Compound, Space group, Functional, net magnetic moment μ [μB per atom]
Li2SnBi, P4/mmm, GGA-PBEsol, 0.0